DFT-HSE06 gives ScIn3Bi2O4 (space group Amm2) (remark: doubtful: the cell and its end members may not have kept one structure) a ΔE_mix vs. I4/mmm Sc2BiO2 and I4/mmm In2BiO2 of 4.070 meV per atom.
PET-OMAD-S (machine-learned potential) predicts that Si3CGe2 (space group I-4m2) (-3.6% uniaxial strain along [110], other dimensions held) has a strain-induced change in total energy of 11.18 meV per atom and a uniaxial stress (+ tensile, − compressive) of -5.923 GPa.
r²SCAN0 gives RbTlS (space group P3m1) a calculated lowest direct band-gap energy E_dir of 3.110 eV.
DFT-HSE06 predicts that GeO2 (space group Pa-3) has a D_calc of 6.777 g/cc, a mean nearest-neighbour (NN) spacing of 1.913 Å, an a of 4.681 Å and an average distance between Ge and its 6 nearest neighbours of 1.913 Å. In the lab, GeO2 (phase not stated) shows a density of 4.228 g/cm³ (given as specific gravity).
DFT-HSE06 gives Pb2MgSnSe4 (space group P2/m) (uniaxial strain ∥ [010]: +2.25%) a volume of 26.9 A^3/atom.
DFT (LDA) predicts that γ-InSe (uniaxial strain ∥ [1-100]: -3%) has a calculated lowest direct band-gap energy E_dir of 0.363 eV. Measurements on unstrained InSe (rhombohedral, R3m) find a smallest direct gap of 1.35 eV.
MACE-MPA-0 (machine-learned potential) predicts that ZrVAl2 (space group P4/mmm) has an incompressibility of 111 GPa.
PET-MAD-S 1.6 (machine-learned potential) predicts that Sn3Se2Te (space group C2/c) (remark: without LO-TO splitting) has a highest Γ-point phonon frequency of 129 1/cm.